Simulation summary

NiCuGa₄ (space group Fmmm), Au_Ni center, 1 of 4 replaced / r2SCAN / average distance from the impurity site to the 10 nearest atoms 2.658 Å / relative change in mean atomic volume 3.689 %
tetragonal Pt₃Al (space group P4/mbm), In_Al center, 1 of 8 replaced / PBEsol (remark: doubtful: the cells may differ in a second way, such as a distortion that only some of them made, so their differences needn't come from the stated change) / average distance from the impurity site to the 10 nearest atoms 2.786 Å
α-Pt₂Si, Rh_Pt center, 1 of 16 replaced / r2SCAN / average distance from the impurity site to the 10 nearest atoms 2.677 Å / relative change in mean atomic volume -0.855 %
TlSe-type In₀.₅Ga₀.₅Te (space group I4/mcm), Ta_In center, 1 of 8 replaced / r2SCAN (remark: doubtful: the cell's symmetry or starting geometry may have kept it from a lower structure) / average distance from the impurity site to the 10 nearest atoms 3.249 Å / relative change in mean atomic volume -5.384 %